DFT results

Compound & System & Method & Remark & net Bader charge per unit area of the lower TaN [e/nm²] & net Bader charge per unit area of the upper Cu [e/nm²] \\
\hline
the N-terminated rock-salt TaN(111) / fcc Cu(111) junction & listed from the bottom up, matched at 9:13 surface cells, strained by up to 1.2%, each crystal's close-packed rows turned from the last one's by 14° & r2SCAN meta-GGA & an idealized interface; a layer is distorted or partly rebuilt & 2.0 & -2.0 \\